compound  space group  method  result
Co4ZnSi3  R3, rhombohedral  r2SCAN  maximum local magnetic moment 0.69 μ_B; saturation magnetic polarisation J_s 0.29 T; modulus of the electron spin polarization P(E_F) 44 %; energy advantage of parallel spin alignment over the best alternative arrangement 27 meV per magnetic atom
Ba3Nb4O12  P4/mmm  r2SCAN  crystallographic density D_x 6.09 g cm⁻³; decomposition energy (negative if stable) 9 meV/atom; cohesive energy 6.58 eV atom⁻¹; total DOS at the Fermi energy 0.21 per eV per atom
Tl2CuNiF6  P4/mbm, tetragonal  r2SCAN+rVV10  net spin moment 0.00 μ_B/atom
PuO2(OH)2·H2O  P1, triclinic  r2SCAN+rVV10  crystallographic density D_x 4.71 g cm⁻³; decomposition energy (negative if stable) 60 meV/atom; cohesive energy 4.40 eV atom⁻¹